HSE06 run on In2HfCl2Br4 (space group C2/m), (110) surface plane, thickness t = 11.7 Å finished: surface energy = 0.01 J/m2
r²SCAN run on Pt5Ni2Si (space group Pbam) finished: density of states within about 0.4 eV of the Fermi level = 0.711 states/eV per atom, spin polarisation near the Fermi level = -44.78 %, largest spin moment on one atom = 0.989 μB
r2SCAN+SOC run on KNaSr2Cl6 (space group R3), Ba atom occupying a K lattice site, 1 out of 4 (remark: doubtful: it includes the strain energy of another functional's geometry) finished: substitution energy = 1.02 eV
PBEsol+DMFT run on Ti6VRh5 (space group Cmmm), (010) surface plane, thickness t = 6.4 Å finished: calculated band gap = 0.00 eV
HSE06 run on WC-type MoN (space group P-6m2) finished: density of states within about 0.4 eV of the Fermi level = 0.453 states/eV per atom
HSE06 run on Rh4Ni (space group I4/m), neutral Rh vacancy defect, 30-atom simulation cell finished: density of states within about 0.4 eV of the Fermi level = 1.031 states/eV per atom
OFR2 run on Ni6Zn2C (space group Fm-3m), Ag substituting for Zn, 1 in 8 (remark: doubtful) finished: density of states within about 0.4 eV of the Fermi level = 0.653 states/eV per atom
GGA-PBEsol run on Ag4In4TeSe7 (space group P1) finished: volume = 28.1 Å³/atom